First-principles data

At the PBEsol level, monoclinic CaMg5AlGa [C2/c, No. 15] shows a formation energy of -0.11 eV/atom.

At the PBEsol level, rhombohedral BeHg3Te3S [R3m, No. 160] shows a mean electron effective mass of 0.05 m_e.

According to r²SCAN, tetragonal Hf7Si [I4/mmm, No. 139] has a reflectance at 589 nm of 54.07 %, a refractive index at 589 nm of 2.713, a refractive index at 193 nm of 1.356 and an extinction coefficient at 193 nm of 2.280.

According to HSE06, tetragonal Li2RaGeSe4 [I-42m, No. 121] (-2.4% [100] uniaxial strain) has a theoretical band gap of 2.46 eV.

According to r2SCAN+D3(BJ), hexagonal HfS2 [P-6m2, No. 187] (remark: doubtful: two programs disagree under rev-vdW-DF2) has a lattice constant c of 19.13 Å.

According to DD-r2SCANH, tetragonal CH4N2Se [P-421m, No. 113] (ε_biax = +3% in the (001) plane, all other strains zero) has a theoretical smallest direct gap of 6.639 eV.

At the PET-OMAD-S (machine-learned potential) level, monoclinic La4SbP2Te [P2/m, No. 10] shows a bulk modulus of 61 GPa.

According to BEEF-vdW, rhombohedral Fe6InSi [R-3m, No. 166] has a net magnetic moment of 1.44 μB/atom.

At the BEEF-vdW level, orthorhombic Hf6AlGaN2 [Amm2, No. 38] (-0.8% [001] uniaxial strain) shows a density of states within about 0.2 eV of the Fermi level of 0.488 states/eV per atom, an energy relative to the unstrained cell of 0.602 meV/atom and a uniaxial stress, positive in tension of -1.440 GPa.

At the PBEsol level, rock-salt InN [Fm-3m, No. 225] (under biaxial strain of -0.8% in the (001) plane) shows a lowest optical phonon at the zone centre (negative if imaginary) of 244.1 cm⁻¹.

At the r²SCAN level, TiMoMn4 [F-43m] (+0.8% biaxial strain in the (001) plane) shows an energy relative to the unstrained cell of 1.067 meV/atom and a mean in-plane stress, positive in tension of 1.758 GPa.

At the r²SCAN level, trigonal W2Ru7Co [P3m1, No. 156] shows a volume of 13.8 Å³/atom.

At the r2SCAN+D3(BJ) level, tetragonal ordered Si0.75Ge0.25S2 [I-42m, No. 121] shows a formation energy of -0.69 eV/atom.

According to PBEsol, orthorhombic Fe7Ni [Pmmm, No. 47] (ε_biax = +2% in the (100) plane, all other strains zero) (remark: doubtful) has an energy relative to the unstrained cell of 9.047 meV/atom.

According to PBEsol, hexagonal NbZnGa [P63/mmc, No. 194] (remark: without LO-TO splitting) has a highest zone-center phonon frequency of 260 cm-1.

At the LDA level, tetragonal Co4Pt5 [I4/mmm, No. 139] shows a net magnetic moment of 0.95 μB/atom.

At the PET-MAD-S 1.6 (machine-learned potential) level, tetragonal RhIn3 [P42/mnm, No. 136] (P = 4 GPa) shows a volume of 21.1 Å³/atom.

At the HSE03 level, rhombohedral ordered NbGa0.5Al1.5 [R-3m, No. 166] shows a bulk modulus of 150 GPa.

According to MACE-MPA-0 (machine-learned potential), tetragonal Ti3Ru2Fe [P4/mmm, No. 123] has a volume of 14.1 Å³/atom.

At the optB86b-vdW level, trigonal W2IrCo2Si4 [P3m1, No. 156] (remark: doubtful: it includes the strain energy of another functional's geometry) shows a formation energy of -0.21 eV/atom.

According to SevenNet-0 (machine-learned potential), tetragonal Fe2MnPdNi4 [P4/mmm, No. 123] has a volume of 12.0 Å³/atom.

According to PBEsol+U, tetragonal ErLa2O4Cl [P4/mmm, No. 123] (remark: not the ground state) has a net magnetic moment of 0.38 μB/atom.

According to WC, tetragonal La4Ni8AgAuSb6 [I-42m, No. 121] has a density of states within about 0.4 eV of the Fermi level of 0.603 states/eV per atom.

At the HSE06+D3 level, monoclinic C6H2Cl2O4 [P21/c, No. 14] (under biaxial strain of -1% in the (001) plane) shows a theoretical band gap of 2.03 eV.